{"compound": "GaN in the P63mc structure containing 9.2×10²⁰ zinc impurities per cubic centimeter on 2.08% of the gallium lattice positions", "system": "periodically doped with neutral impurities, r2SCAN cell parameters from before doping, excluding SOC", "method": "r2SCAN meta-GGA", "remark": "the same calculation in HSE06 missed its lab check", "optical bandgap increase with E_F lowered rigidly in the undoped host bands to give the same hole count [eV]": 0.229, "optical m* (undoped host, RBA, same hole density p) [m₀]": 1.46, "unscreened free-carrier plasma energy from rigid emptying of the undoped host's valence bands to the same hole concentration [eV]": 0.931}
{"compound": "beta-silicon nitride", "system": "H–vacancy defect pair (Hᵢ–V_N), charge -1, spin 1/2, on the N site with 3 Si at a mean 1.74 Å, about C1 symmetry, nucleus: N with 3 Si at 1.71 to 1.77 Å, 3.91 Å from the atom with the most spin", "method": "HSE06 hybrid DFT", "remark": "this charge is never the stable one", "¹⁴N principal hyperfine coupling constant (smallest in magnitude) [MHz]": 22.5, "nitrogen-14 hyperfine interaction tensor eigenvalue with the middle absolute value [MHz]": 22.7, "largest-magnitude principal value of the ¹⁴N hyperfine tensor [MHz]": 28.3, "core contribution to A_iso(¹⁴N) [MHz]": -1.33}
{"compound": "RhAl", "space_group": "Pm-3m", "system": "V on Rh's site at the antiphase boundary on (110), with a shift of 1/2[1-11], after sliding sideways from the ideal structure", "method": "r2SCAN meta-GGA", "remark": "not checked against measurements", "E_seg at the site nearest the fault plane, negative for binding [eV]": 0.026}
{"compound": "electron-impact cracking of CrO₂Br gas to CrO₂⁺ + Br + 2e⁻", "method": "r2SCAN-D4//ωB97X-D3(BJ)", "remark": "not checked against measurements", "thermochemical threshold E_th(0 K) [eV]": 13.00}
{"compound": "o-hafnium oxide", "space_group": "Pca2₁", "system": "O-vacancy-assisted migration of O-site N, path: the lowest for long-range travel along one line, charge -1", "method": "DFT (PBEsol)", "remark": "a change of spin could lower the barrier; a rival form or path lies close; not checked against measurements", "ΔV_m (> 0 if the migration barrier rises under compression) [Å^3]": 2.4, "strain derivative of the migration barrier for biaxial strain in the (001) plane (tensile positive) [meV/%]": 34, "slope of the hopping barrier versus tensile strain for uniaxial loading along [100] [meV/%]": 24}
{"compound": "InMe2(OiPr) adsorbed on hydroxylated α-Al2O3(0001), with 15.3 bridging OH per nm²", "system": "0.73 intact molecules per nm²", "method": "r2SCAN+rVV10", "adsorption-induced deformation energy of the surface [eV]": 0.40, "adsorbate preparation energy [eV]": 0.64, "adsorbate-slab interaction energy, excluding deformation energies [eV]": -3.07, "non-local van der Waals contribution to the adsorption energy [eV]": -0.57}
{"compound": "the aqueous equilibrium [Sn(H2O)5]²⁺ + C2H4O7P2⁴⁻ ⇌ [Sn(C2H4O7P2)(H2O)2]²⁻ + 3 H2O", "system": "ligand, in any protonation state: 1-hydroxyethane-1,1-diphosphonate", "method": "LC-ωPBE-D3(BJ)/SMD//B3LYP-D4 with no outer waters", "remark": "the same calculation in ωB97M-V/SMD missed its lab check; the method's mean absolute error on like measurements is 8.8 log units", "log K for binding at 25 °C": 43.1}
{"compound": "MoO₂(C₂H₅)Cl* → MoO₂Cl* + C₂H₅* on Mo(110)", "method": "harmonic transition-state theory on optB88-vdW//rev-vdW-DF2", "remark": "the same calculation in rev-vdW-DF2 missed its lab check on barriers; the barrier may be too low, as DFT didn't follow the whole path; an earlier saddle may be higher", "200 °C forward rate constant, log10(k/s⁻¹)": 9.0, "300 °C forward rate constant, log10(k/s⁻¹)": 9.6, "400 °C forward rate constant, log10(k/s⁻¹)": 10.1, "base-10 logarithm of the per-site reverse rate constant in s⁻¹ at 300 °C and unit coverages": 6.9}